Simulation summary

Compound; Symmetry; System; Theory; Ionisation energy [eV]
monoclinic BiSbS3; P21/m, no. 11; 2D sheet, 2 monolayers; HSE06@PBE; 6.13
(10-10) rhombohedral MgZnO2 surface; R-3m, no. 166; 5.2-Å-thick slab; DFT-r2SCAN; 4.02
(010) monoclinic CdZn3O4 surface; Cm, no. 8; 5.0-Å-thick slab; DFT-PBE; 5.92
Tl3AsSe3; R3m; (11-20) surface, 9.8 Å film; WC; 4.58
trigonal InGaSe2; P-3m1, no. 164; 2D sheet, 2 monolayers; DFT (LDA); 5.55
trigonal SnSSe; P3m1, no. 156; 2D sheet, 2 monolayers; RPBE+D3; 6.07
(001) monoclinic GeSiO4 surface; P21/c, no. 14; 9.4-Å-thick slab; DFT-PBE; 7.10
(11-20) rhombohedral CdHgTe2 surface; R3m, no. 160; 9.4-Å-thick slab; DFT-HSE06; 5.56